Q: What does r²SCAN give for a chemically disordered alloy of Cu0.062Zn0.938O (P6_3mc)?
A: The mean sizes of spin moments in atomic spheres (Cu) is 0.65 μB.

Q: What does r²SCAN give for a chemically disordered alloy of Ru1.5Co0.5MnSn (Fm-3m)?
A: The mean sizes of spin moments in atomic spheres (Ru) is 0.11 μB, the mean sizes of spin moments in atomic spheres (Co) is 1.42 μB and the mean sizes of spin moments in atomic spheres (Mn) is 3.67 μB.

Q: What does r2SCAN+U give for a random alloy of YV0.375Al0.625O3 (Pnma)?
A: The mean sizes of spin moments in atomic spheres (V) is 1.49 μB.

Q: What does r2SCAN+rVV10 give for a chemically disordered alloy of W0.143Hf0.857Se2 (P-3m1)?
A: The mean sizes of spin moments in atomic spheres (W) is 0.45 μB.

Q: What does r²SCAN give for a chemically disordered alloy of Fe0.75Co0.25B (Pnma)?
A: The mean sizes of spin moments in atomic spheres (Fe) is 1.97 μB and the mean sizes of spin moments in atomic spheres (Co) is 0.48 μB.

Task: estimate the r²SCAN result for a chemically disordered alloy of Pt0.746Co0.254 (Fm-3m).
Answer: mean sizes of spin moments in atomic spheres (Pt) 0.33 μB and mean sizes of spin moments in atomic spheres (Co) 2.26 μB

Task: estimate the r2SCAN+rVV10 result for a chemically disordered alloy of Mo0.15Pt0.85Se2 (P-3m1).
Answer: mean sizes of spin moments in atomic spheres (Mo) 0.93 μB

Task: estimate the r2SCAN+U result for a chemically disordered alloy of LaGa0.25Ti0.75O3 (Pnma).
Answer: mean sizes of spin moments in atomic spheres (Ti) 0.65 μB

Task: estimate the r2SCAN+U result for a chemically disordered alloy of In0.5Fe0.5PO4 (Cmcm).
Answer: mean sizes of spin moments in atomic spheres (Fe) 4.00 μB

Q: What does r2SCAN+U give for a chemically disordered alloy of Mg0.375Ni0.625WO4 (P2/c)?
A: The mean sizes of spin moments in atomic spheres (Ni) is 1.71 μB.

Q: What does r²SCAN give for a chemically disordered alloy of Gd2Ti1.5Ru0.5O7 (Fd-3m)?
A: The mean sizes of spin moments in atomic spheres (Gd) is 6.82 μB and the mean sizes of spin moments in atomic spheres (Ru) is 1.20 μB.

Q: What does r²SCAN give for a random alloy of Co0.5Sc0.5Pt3 (Pm-3m)?
A: The mean sizes of spin moments in atomic spheres (Co) is 2.34 μB and the mean sizes of spin moments in atomic spheres (Pt) is 0.16 μB.